Q: What does PBE give for K2PdCl6 (space group Fm-3m) (remark: without LO-TO splitting)?
A: The highest optical phonon frequency at Γ is 328 1/cm.

Q: What does PBE give for K4NaCl5 (space group I4/m) (at 4 GPa) (remark: without LO-TO splitting)?
A: The highest optical phonon frequency at Γ is 214 1/cm.

Q: What does LDA give for Sc2InN3 (space group Immm) (remark: without LO-TO splitting)?
A: The highest optical phonon frequency at Γ is 563 1/cm.

Task: estimate the PET-OMat-S (machine-learned potential) result for NaCaAsO4 (space group Pnma) (+3% biaxial strain in the (001) plane) (remark: without LO-TO splitting).
Answer: highest optical phonon frequency at Γ 826 1/cm

Q: What does PET-OMat-S (machine-learned potential) give for hcp Ag (-1% biaxial strain in the (0001) plane) (remark: without LO-TO splitting)?
A: The highest optical phonon frequency at Γ is 158 1/cm.

Q: What does MACE-MPA-0 (machine-learned potential) give for BaSrZrPbO6 (space group Pmmm) (remark: without LO-TO splitting)?
A: The highest optical phonon frequency at Γ is 699 1/cm.

Task: estimate the GFN1-xTB (tight binding) result for a freestanding sheet of C (remark: without LO-TO splitting).
Answer: highest optical phonon frequency at Γ 1508 1/cm

Q: What does PBEsol give for TiSi5N8 (space group F-43m) (remark: without LO-TO splitting)?
A: The highest optical phonon frequency at Γ is 983 1/cm.